Computed values

Task: estimate the harmonic transition-state theory on RPBE//rev-vdW-DF2 result for the reaction AlCl3* → AlCl2* + Cl* on Al/Ni-terminated NiAl(110) precovered with 8.5 CO per nm² (0.94 nm² cell) (remark: the barrier may be too high, as the path starts above the reactants' lowest state; the saddle has no imaginary mode on a rigid slab; any barrier to entering the layer is left out; may be too fast, as any rise to the separated fragments isn't counted).
Answer: log10 of the reaction probability per collision from the gas (300 °C, if the layer doesn't block it) -22.2